Simulation summary

formula & case & theory & remark & result \\
\hline
bare (110) face of tantalum & inhibitor layer of aniline (bound by aniline → C6H6N* + ½ H2), 1.23 nm² of surface per supercell & RPBE//r²SCAN+rVV10 & r2SCAN+rVV10 missed its lab check on layers' densities and losses & saturation coverage, until sites run out or further molecules gain over 2.0 eV less than the first 2.4 molecules per nm² \\
amorphous Si3N4 with 4.3 NH2 and 4.3 NH per nm² & inhibitor layer of octylphosphonic acid (bound by OctPO3H2 + NH2* → PC8H18O3* + NH3), 1.16 nm² cell & HSE06-D3(BJ)//r²SCAN+rVV10 & r2SCAN+rVV10 missed its lab check on layers' densities and losses; one patch of a glass that a learned potential made; the slab has a lower form & saturation coverage, until sites run out or further molecules gain over 0.9 eV less than the first 4.3 molecules per nm² \\
clean distorted cubic-phase TaN(100) & inhibitor layer of pyridine (bound by pyridine → C5H4N* + ½ H2), 1.54 nm² of surface per supercell & r²SCAN+rVV10 & this method missed its lab check on layers' densities and losses; its electronic state is in doubt; r2SCAN+rVV10's magnetism here may be an artefact & saturation coverage, until sites run out or further molecules gain over 1.5 eV less than the first 5.2 molecules per nm² \\
bare Mo(110) & inhibitor layer of pinacolborane (bound by HBpin → BC6H12O2* + ½ H2), 1.54 nm² cell & r²SCAN+rVV10 & this method missed its lab check on layers' densities and losses & saturation coverage, until sites run out or further molecules gain over 1.5 eV less than the first 2.6 molecules per nm² \\